Calculated properties

GGA-PBEsol run on Lu2AlAs3 (P-6m2) finished: ρ = 7.788 g cm⁻³, average distance from each atom to its closest neighbor = 2.759 Å, unit cell dimension a = 3.868 Å, unit-cell parameter c = 9.902 Å, average distance from the Lu site to its 6 nearest neighbors = 2.811 Å
PBE+D3(BJ) run on V3WS8 (vanadium tungsten sulfide) (Imm2, orthorhombic) finished: ρ = 4.921 g cm⁻³, average distance from each atom to its closest neighbor = 2.348 Å, unit cell dimension a = 3.140 Å, b = 23.41 Å, unit-cell parameter c = 5.446 Å, average distance from the V site to its 6 nearest neighbors = 2.344 Å
GGA-PBE run on AgBiNI (Pm, monoclinic), 1.5 GPa finished: ρ = 7.847 g cm⁻³, average distance from each atom to its closest neighbor = 2.410 Å, average distance from the N site to its first coordination shell = 2.329 Å
GGA-PBEsol run on TiInO3 (titanium indium oxide) (R3c, rhombohedral) finished: ρ = 6.194 g cm⁻³, average distance from each atom to its closest neighbor = 2.002 Å, unit cell dimension a = 5.449 Å, unit-cell parameter c = 13.18 Å, average distance from the In site to its 6 nearest neighbors = 2.341 Å
GGA-PBEsol run on LiBOTe (Pmm2, orthorhombic) finished: ρ = 4.654 g cm⁻³, average distance from each atom to its closest neighbor = 1.925 Å, unit cell dimension a = 2.764 Å, b = 4.159 Å, unit-cell parameter c = 5.007 Å, average distance from the O site to its 2 nearest neighbors = 1.572 Å
GGA-PBEsol run on Sc2InGaN4 (scandium indium gallium nitride) (R-3m, rhombohedral) finished: ρ = 6.204 g cm⁻³, average distance from each atom to its closest neighbor = 2.213 Å, unit cell dimension a = 3.179 Å, unit-cell parameter c = 30.32 Å, average distance from the Ga site to its 6 nearest neighbors = 2.180 Å
r²SCAN run on In4Al2B2Sb3As5 (P1, triclinic) finished: ρ = 5.265 g cm⁻³, average distance from each atom to its closest neighbor = 2.378 Å, unit cell dimension a = 7.244 Å, b = 7.245 Å, unit-cell parameter c = 8.205 Å
GGA-PBEsol run on intermetallic CuGa (Pm-3m, cubic) (remark: doubtful) finished: ρ = 8.145 g cm⁻³
GGA-PBEsol run on GaAlSe3 (gallium aluminum selenide) (R-3c, rhombohedral) finished: ρ = 5.143 g cm⁻³, average distance from each atom to its closest neighbor = 2.396 Å, unit cell dimension a = 6.480 Å, unit-cell parameter c = 17.77 Å, average distance from the Ga site to its 3 nearest neighbors = 2.359 Å
GGA-PBEsol run on intermetallic PtFeNi6 (Fm-3m, cubic), (001) in-plane biaxial strain of +1.5% finished: ρ = 11.06 g cm⁻³, average distance from each atom to its closest neighbor = 2.507 Å, shortest Ni–neighbor distance in the first coordination shell = 2.507 Å, longest Ni–X distance (X = first-shell neighbor) = 2.548 Å, strain perpendicular to the (001) plane = -1.800 %
GGA-PBEsol run on half-Heusler TbNiSb (F-43m) finished: ρ = 9.149 g cm⁻³, average distance from each atom to its closest neighbor = 2.715 Å, unit cell dimension a = 6.269 Å, average distance from the Tb site to its 4 nearest neighbors = 2.715 Å [experiment: a = 6.304 Å (MgAgAs type (half-Heusler))]
LDA run on ZrVSi2 (zirconium vanadium silicide) (Pmmm, orthorhombic) finished: ρ = 5.610 g cm⁻³, average distance from each atom to its closest neighbor = 2.624 Å, unit cell dimension a = 3.551 Å, b = 3.864 Å, unit-cell parameter c = 4.278 Å, average distance from the V site to its 12 nearest neighbors = 2.762 Å